Calculated properties

the gas-phase reaction Y(SiMe3)3 → Y(SiMe3)2 + SiMe3 by PBE0-D3(BJ) -> Y-Si bond distance to the departing ligand in the reactant complex 2.884 Å, total Wiberg-Mayer bond index to the leaving ligand 0.83, relaxed stretching force constant of the bond being broken 83 N/m, Σq_Bader over the atoms of the leaving ligand, reactant state -0.54 e, ΔE_elec for dissociation into unrelaxed fragments 222 kJ mol⁻¹